Simulation summary

Task: estimate the DFT (r2SCAN) result for a single He atom inserted into amorphous Ta<sub>2</sub>N (in one cell, at the most stable site, with nearby atoms N 2.24, Ta 2.25, N 2.42, N 2.45, N 2.50, Ta 2.81 Å away) (remark: a learned potential made the glass).
Answer: lowest of the three He vibrational frequencies with host atoms fixed 334 cm⁻¹, ν<sub>2</sub> of He (fixed host, ν<sub>1</sub> ≤ ν<sub>2</sub> ≤ ν<sub>3</sub>) 407 cm⁻¹ and He vib. freq. (highest of 3, fixed host) 542 cm⁻¹